{"compound": "Al3B2P5", "space_group": "R3m", "method": "HSE06 hybrid DFT", "remark": "doubtful: it includes the strain energy of another functional's geometry", "formation energy [eV/atom]": -0.3}
{"compound": "Pt4SnSi3S4", "space_group": "P1", "method": "DFT-LDA", "remark": "doubtful: it includes the strain energy of another functional's geometry", "formation energy [eV/atom]": -0.8}
{"compound": "Na2YInO4", "space_group": "P2/m", "method": "r2SCAN+D3(BJ)", "formation energy [eV/atom]": -2.5}
{"compound": "Mg2NiCu", "space_group": "P4/mmm", "method": "HSE06 hybrid DFT", "remark": "doubtful: it includes the strain energy of another functional's geometry", "formation energy [eV/atom]": -0.1}
{"compound": "Zr2NiSi2", "space_group": "Immm", "method": "HSE06 hybrid DFT", "formation energy [eV/atom]": -1.0}
{"compound": "PtNi2Si3", "space_group": "P4/mmm", "method": "RPA@r2SCAN", "formation energy [eV/atom]": -0.1}
{"compound": "BaCaAg2As2", "space_group": "P-3m1", "method": "optB88-vdW", "formation energy [eV/atom]": -0.8}
{"compound": "PbCd2Se3", "space_group": "Imm2", "method": "DFT-LDA", "remark": "doubtful: it includes the strain energy of another functional's geometry", "formation energy [eV/atom]": -0.4}
{"compound": "Sr2ZnSi", "space_group": "Amm2", "method": "r2SCAN meta-GGA", "formation energy [eV/atom]": -0.4}
{"compound": "TaNbZn2", "space_group": "P4/mmm", "method": "MS0", "formation energy [eV/atom]": -0.1}
{"compound": "MoRu3", "space_group": "P63/mmc", "method": "HSE06 hybrid DFT", "remark": "doubtful: it includes the strain energy of another functional's geometry", "formation energy [eV/atom]": -0.1}
{"compound": "CsVSe2", "space_group": "C2/c", "method": "GGA-PBEsol", "formation energy [eV/atom]": -0.9}
{"compound": "Ag2AuSF2", "space_group": "C2/c", "method": "GGA-PBEsol", "formation energy [eV/atom]": -0.5}
{"compound": "Cs2Li4PSb", "space_group": "Pmm2", "method": "HSE06 hybrid DFT", "formation energy [eV/atom]": -0.6}
{"compound": "In3Ga4NAs6", "space_group": "Cm", "method": "HSE06 hybrid DFT", "formation energy [eV/atom]": -0.3}
{"compound": "WNbGeSi3", "space_group": "Cm", "method": "PET-OMAD-S (machine-learned potential)", "formation energy [eV/atom]": -0.4}